Simulation summary

[HSEsol] cubic PtGeSi (space group F-43m) (remark: without LO-TO splitting): top zone-centre optical mode = 261 cm⁻¹
[r2SCAN] rhombohedral Al4Ga3P3As4 (space group R3m) (remark: without LO-TO splitting): top zone-centre optical mode = 450 cm⁻¹
[r2SCAN] monoclinic Al2In2PAs3 (space group Cm), at the lattice parameters of Ga2Al2PAs3 (remark: without LO-TO splitting): top zone-centre optical mode = 439 cm⁻¹
[HSE06] orthorhombic Al2IrY (space group Cmcm) (remark: without LO-TO splitting): top zone-centre optical mode = 358 cm⁻¹